Computed values

| compound | symmetry | method | remark | enthalpy of formation [eV per atom] |
|---|---|---|---|---|
| MoB3 | R-3m | WC | - | -0.34 |
| CdMg2Zn2S2Te3 | Cm | r2SCAN | - | -0.88 |
| K2BaSrI6 | R3 | WC | doubtful: it includes the strain energy of another functional's geometry | -1.80 |
| orthorhombic NiCoAl | No. 63 | PET-OMat-S (machine-learned potential) | - | -0.37 |